Computed values

Q: What does TASK give for an As dangling bond backed by one each of As, Ga and In, with a NH₂ group added, near the interface of Al₂O₃ on As-terminated In₀.₅Ga₀.₅As(001) (interface 2: In₀.₅Ga₀.₅As(001)/Al₂O₃, lower In₀.₅Ga₀.₅As face, As termination, 1.3 Å into In₀.₅Ga₀.₅As) (remark: one site in one model; shallow levels aren't counted; a lower structure may be missing; the passivant also bonds to other atoms; the defect moves or rebonds away from this site; its depth differs with its charge)?
A: The energetically favoured charge state with EF at the top of the In₀.₅Ga₀.₅As valence band is 0.00 e and the stable charge state for the Fermi level at the In₀.₅Ga₀.₅As conduction band minimum is -2 e.